DFT results

Calculations on Hf₃GeO₈ [P4̄3m] with r2SCAN+rVV10 yield an orientation-averaged dn/dp of -0.50 10⁻³ per GPa, a maximum stress-optic coefficient of 1.18 per TPa, a highest AO figure of merit for longitudinal acoustic waves of 0.15 10⁻¹⁵ s³/kg and a maximum Brillouin figure of merit n⁷p²/(ρv) of 6.1 10⁻⁹ m² s/kg.
Calculations on zinc-blende ZnS [F-43m] with r2SCAN+rVV10 yield an orientation-averaged dn/dp of 0.53 10⁻³ per GPa, a maximum stress-optic coefficient of 18.83 per TPa, a highest AO figure of merit for longitudinal acoustic waves of 2.00 10⁻¹⁵ s³/kg and a maximum Brillouin figure of merit n⁷p²/(ρv) of 75.7 10⁻⁹ m² s/kg.
Calculations on zinc-blende CdTe [F-43m] with r2SCAN+rVV10 yield an orientation-averaged dn/dp of -8.49 10⁻³ per GPa, a maximum stress-optic coefficient of 52 per TPa, a highest AO figure of merit for longitudinal acoustic waves of 23.77 10⁻¹⁵ s³/kg and a maximum Brillouin figure of merit n⁷p²/(ρv) of 7.9 10⁻⁹ m² s/kg.
With r2SCAN+rVV10, we obtain for NaZn2InTe4 [I-4] an orientation-averaged dn/dp of -7.12 10⁻³ per GPa, a maximum stress-optic coefficient of 42.4 per TPa, a highest AO figure of merit for longitudinal acoustic waves of 23.13 10⁻¹⁵ s³/kg and a maximum Brillouin figure of merit n⁷p²/(ρv) of 85.5 10⁻⁹ m² s/kg.
With r2SCAN+rVV10, we obtain for CdGa4Sb4S [Cm] an orientation-averaged dn/dp of -40.61 10⁻³ per GPa, a maximum stress-optic coefficient of 31.4 per TPa, a highest AO figure of merit for longitudinal acoustic waves of 140.93 10⁻¹⁵ s³/kg and a maximum Brillouin figure of merit n⁷p²/(ρv) of 4462.8 10⁻⁹ m² s/kg.
With r2SCAN+rVV10, we obtain for Mg3ZnO4 [I4/mmm] an orientation-averaged dn/dp of -1.90 10⁻³ per GPa, a maximum stress-optic coefficient of 2.50 per TPa, a highest AO figure of merit for longitudinal acoustic waves of 0.79 10⁻¹⁵ s³/kg and a maximum Brillouin figure of merit n⁷p²/(ρv) of 10.4 10⁻⁹ m² s/kg.
Calculations on the silver zinc gallium sulfide AgZnGaS₃ [P2₁] with r2SCAN+rVV10 yield an orientation-averaged dn/dp of 2.15 10⁻³ per GPa, a maximum stress-optic coefficient of 26.51 per TPa, a highest AO figure of merit for longitudinal acoustic waves of 4.17 10⁻¹⁵ s³/kg and a maximum Brillouin figure of merit n⁷p²/(ρv) of 232 10⁻⁹ m² s/kg.
Calculations on the lithium magnesium gallium selenide LiMg₂GaSe₄ [I4̄2m] with r2SCAN+rVV10 yield an orientation-averaged dn/dp of 4.05 10⁻³ per GPa, a maximum stress-optic coefficient of 19.41 per TPa, a highest AO figure of merit for longitudinal acoustic waves of 1.68 10⁻¹⁵ s³/kg and a maximum Brillouin figure of merit n⁷p²/(ρv) of 59.0 10⁻⁹ m² s/kg.
With r2SCAN+rVV10, we obtain for Sc₂TeSe₂ [Fddd] an orientation-averaged dn/dp of 35.32 10⁻³ per GPa, a maximum stress-optic coefficient of 25.5 per TPa, a highest AO figure of merit for longitudinal acoustic waves of 108.64 10⁻¹⁵ s³/kg and a maximum Brillouin figure of merit n⁷p²/(ρv) of 3539.1 10⁻⁹ m² s/kg.
With r2SCAN+rVV10, we obtain for the zirconium tin oxide ZrSnO₄ [P2/c] an orientation-averaged dn/dp of -0.82 10⁻³ per GPa, a maximum stress-optic coefficient of 10.97 per TPa, a highest AO figure of merit for longitudinal acoustic waves of 2.19 10⁻¹⁵ s³/kg and a maximum Brillouin figure of merit n⁷p²/(ρv) of 44.1 10⁻⁹ m² s/kg.
With r2SCAN+rVV10, we obtain for YCu2ScTe4 [P3m1] an orientation-averaged dn/dp of 24.96 10⁻³ per GPa, a maximum stress-optic coefficient of 53.01 per TPa, a highest AO figure of merit for longitudinal acoustic waves of 62.87 10⁻¹⁵ s³/kg and a maximum Brillouin figure of merit n⁷p²/(ρv) of 4095.1 10⁻⁹ m² s/kg.
With r2SCAN+rVV10, we obtain for zinc-blende ZnSe [F-43m] an orientation-averaged dn/dp of -2.91 10⁻³ per GPa, a maximum stress-optic coefficient of 22 per TPa, a highest AO figure of merit for longitudinal acoustic waves of 6.09 10⁻¹⁵ s³/kg and a maximum Brillouin figure of merit n⁷p²/(ρv) of 21.6 10⁻⁹ m² s/kg.
With r2SCAN+rVV10, we obtain for Bi2Ge3O9 [P63/m] an orientation-averaged dn/dp of 10.90 10⁻³ per GPa, a maximum stress-optic coefficient of 5.40 per TPa, a highest AO figure of merit for longitudinal acoustic waves of 6.33 10⁻¹⁵ s³/kg and a maximum Brillouin figure of merit n⁷p²/(ρv) of 234.4 10⁻⁹ m² s/kg.
With r2SCAN+rVV10, we obtain for the zinc beryllium oxide Zn₂BeO₃ [Cmc2₁] an orientation-averaged dn/dp of -1.19 10⁻³ per GPa, a maximum stress-optic coefficient of 3.40 per TPa, a highest AO figure of merit for longitudinal acoustic waves of 0.39 10⁻¹⁵ s³/kg and a maximum Brillouin figure of merit n⁷p²/(ρv) of 6.3 10⁻⁹ m² s/kg.
Calculations on Ga₂Al₂SnSb₂Se [Fmm2] with r2SCAN+rVV10 yield an orientation-averaged dn/dp of -26.54 10⁻³ per GPa, a maximum stress-optic coefficient of 29.7 per TPa, a highest AO figure of merit for longitudinal acoustic waves of 63.50 10⁻¹⁵ s³/kg and a maximum Brillouin figure of merit n⁷p²/(ρv) of 1318.2 10⁻⁹ m² s/kg.
Calculations on the magnesium zinc oxide MgZn₃O₄ [Pm3̄m] with r2SCAN+rVV10 yield an orientation-averaged dn/dp of -2.89 10⁻³ per GPa, a maximum stress-optic coefficient of 3.50 per TPa, a highest AO figure of merit for longitudinal acoustic waves of 1.78 10⁻¹⁵ s³/kg and a maximum Brillouin figure of merit n⁷p²/(ρv) of 48.3 10⁻⁹ m² s/kg.
With r2SCAN+rVV10, we obtain for the holmium sulfide Ho₂S₃ [R3̄c] an orientation-averaged dn/dp of 8.02 10⁻³ per GPa, a maximum stress-optic coefficient of 13.39 per TPa, a highest AO figure of merit for longitudinal acoustic waves of 6.24 10⁻¹⁵ s³/kg and a maximum Brillouin figure of merit n⁷p²/(ρv) of 292.7 10⁻⁹ m² s/kg.
With r2SCAN+rVV10, we obtain for Sr14Nb6O29 [P1] an orientation-averaged dn/dp of 4.17 10⁻³ per GPa, a maximum stress-optic coefficient of 3.10 per TPa, a highest AO figure of merit for longitudinal acoustic waves of 1.53 10⁻¹⁵ s³/kg and a maximum Brillouin figure of merit n⁷p²/(ρv) of 88.0 10⁻⁹ m² s/kg.